Simulation summary

Co₃CuAl₄ intermetallic in P4/mmm, (110) facet, slab thickness = 10.0 Å | DFT-PBEsol | density of states within about 0.2 eV of the Fermi energy 0.607 states/eV per atom
Hf₃RhCoCuAl₃ in P6̄, neutral Hf vacancy defect, supercell of 27 atoms | r2SCAN+rVV10 | density of states within about 0.4 eV of the Fermi energy 0.500 states/eV per atom
CoAgAl₂ intermetallic in P3̄m1, Hg replacing Al, on 1 of 18 sublattice sites | DFT-PBEsol | ΔE_sub 1.1 eV
cesium gold bromide (Cs₃Au₂Br) in P4/mmm, (110) facet, slab thickness = 11.9 Å | DFT (r2SCAN) | CBM depth below vacuum 1.7 eV
PdAl₅ intermetallic in I4/mcm, neutral Al vacancy defect (10-fold site), aluminum-rich, 48 atoms/cell | AM05 (remark: doubtful: it includes the strain energy of another functional's geometry) | energy of formation 0.9 eV
Ti2S3 in P-31c, neutral Ti vacancy (site 2 of 3), 40-atom cell | GFN1-xTB (tight binding) | density of states within about 0.4 eV of the Fermi energy 2.289 states/eV per atom
Ga₂AlAsSe₃ in Cm, (010) facet, slab thickness = 3.9 Å | MGGAC | ionisation energy 6.7 eV
WSTe, neutral W vacancy defect (12-fold site) in a sheet, supercell of 36 atoms | DFT-PBEsol | CBM depth below vacuum 4.6 eV